Simulation summary

r2SCAN+rVV10 gives I-42m Cu2ZnGeS4(001) on Pmc21 AlGaN2(100) [wurtzite (11-20)] a work of separation of 1.37 J/m², a shortest distance across of 1.93 Å and an interface dipole of -0.55 eV.

r2SCAN+rVV10 with HSE06 band edges gives a SrS(100) [Fm-3m]/HfO₂(100) [P4₂/nmc] heterostructure a valence offset (film less substrate) of 1.64 eV and a conduction offset (film less substrate) of -1.24 eV.

r²SCAN predicts that crystalline MoScN2 on amorphous ZrO2 with 4.5 O/nm² between them (remark: a learned potential made the glass; this method failed its lab check) has an effective work function of 4.908 eV.

r²SCAN gives the TiAl/6H-SiC(0001) contact an interface energy of 0.70 J/m².

r2SCAN with HSE06 band edges gives the NbCr₂/Cd₂SeTe(001) contact (remark: this method failed its lab check) an electron barrier of -0.09 eV and a hole barrier of 1.19 eV.

r2SCAN with hybrid band edges predicts that a GaN channel with an Al₀.₈Nb₀.₂O₁.₇ dielectric (remark: a learned potential made the glass) has a hole barrier of 1.411 eV.

r2SCAN with HSE06 band edges gives the Pb/ZnSe(001) contact (remark: this method failed a lab check: a barrier's change between two contacts on one III–V crystal; this method failed a lab check: a barrier's change between two nitrides or other such compounds on Si or Ge) an electron barrier of 1.02 eV and a hole barrier of 1.27 eV. Experiment gives Pb on ZnSe a Schottky barrier for electrons of 1.16 eV (300 K, n-type).

r²SCAN gives In substituting for Ge or Si at the Ge/Si(001) heterointerface (2D concentration of 0.84×10¹⁴ atoms per cm²) a segregation energy (from the interior of Si) of -0.44 eV and a segregation energy (from the interior of Ge) of 0.10 eV.

r2SCAN+rVV10 gives F-43m BeTe(110) on I-42d CdSnP2(110) a work of separation of 1.41 J/m², a shortest distance across of 2.11 Å and an interface dipole of 0.00 eV.

r2SCAN+rVV10 with HSE06 band edges predicts that Pt(111) on Bi2O3(010) (bismite structure) has an electron barrier of 1.76 eV.

r²SCAN gives RuB2 on CdS(10-10) an interface energy of 1.74 J/m².

r2SCAN with HSE06 band edges predicts that the Ir₂Si/ZnTe(001) contact (remark: this method failed its lab check) has an electron barrier of 1.06 eV and a hole barrier of 0.90 eV.